Crystal	Symmetry	System	Functional	Remark	Result
Ga2BNAs2	P3m1	-	PET-OMat-S (machine-learned potential)	-	bulk modulus 94 GPa
Ba2IrNiZn6	R-3m	-	DFT (LDA)	doubtful: it includes the strain energy of another functional's geometry	ΔE_f -0.2 eV/atom
krypton	P6₃/mmc	-	r2SCAN+rVV10	-	atomic volume 43 Å³/atom
Cs₄NiO₄ (cesium nickel oxide)	C2/m	-	hybrid DFT (HSE06)	-	magnetic moment 0.2 μ_B/atom
La₃ZnN (lanthanum zinc nitride)	P4/mmm	-	WC	-	ΔE_f -0.7 eV/atom
Cd₄HgZnTe₆ (cadmium mercury zinc telluride)	P3m1	uniaxial strain ε = +1% along [0001]	hybrid DFT (HSE06)	-	mean transverse strain ε_trans -0.271 %
intermetallic CuIn₂Bi	R3m	P = 6 GPa	DFT (r2SCAN)	-	(V − V_0)/V_0 -8.380 %
Ag₂HgSnS₂Se₂	C2	-	r2SCAN+D3(BJ)	doubtful: it includes the strain energy of another functional's geometry	ΔE_f -0.3 eV/atom
Cd2Zn2STe3	R3m	on the lattice of Mg2Zn2STe3	hybrid DFT (HSE06)	-	computed smallest valence-to-conduction band gap at the same k-point 0.982 eV; G_VRH 17.76 GPa; Young's modulus (Voigt–Reuss–Hill average) 47.83 GPa; elastic tensor component C11 74.96 GPa; elastic tensor component C12 38.38 GPa; elastic tensor component C13 36.79 GPa
Nb₂ReS₆ (niobium rhenium sulfide)	Cm	-	rVV10	without LO-TO splitting	highest Γ-point phonon frequency 385 1/cm
K3SeO4F	I4/mcm	+0.75% shear strain between [100] and [001]	PET-OMat-S (machine-learned potential)	-	E_strain 0.061 meV atom⁻¹; τ 0.143 GPa
WMo₂NbSe₈ (tungsten molybdenum niobium selenide)	P3m1	-	rVV10	-	min. optical phonon freq. at Γ (imag. as negative) 14.78 1/cm
intermetallic Ba₅Sn	P4/mmm	-	DFT (r2SCAN)	-	mean density of states in a window of roughly ±0.2 eV centred on E_F 1.403 states/eV per atom; G_VRH 4.32 GPa; Young's modulus (Voigt–Reuss–Hill average) 11.47 GPa; elastic tensor component C11 17.39 GPa; elastic tensor component C12 10.11 GPa; elastic tensor component C13 8.56 GPa
Na2GeBr3Cl2I	Cm	-	hybrid DFT (HSE06)	-	conduction-band effective mass 0.53 m₀
intermetallic TaCu₅	C2/m	-	DFT-PBEsol	-	bulk modulus 175 GPa
TaW₃S₄Te₄	Pm	-	r2SCAN+D3(BJ)	-	atomic volume 22 Å³/atom